Calculated properties

| Crystal | Space group | Method | Energy relative to the composition-weighted average of Mg<sub>3</sub>Si<sub>2</sub>GeP<sub>6</sub> and Zn<sub>3</sub>Si<sub>2</sub>GeP<sub>6</sub> in their P31m forms [meV atom⁻¹] |
|---|---|---|---|
| Mg<sub>2</sub>ZnSi<sub>2</sub>GeP<sub>6</sub> | Cm | r2SCAN | 5.991 |
| MgZn<sub>2</sub>Si<sub>2</sub>GeP<sub>6</sub> | Cm | r2SCAN | 5.068 |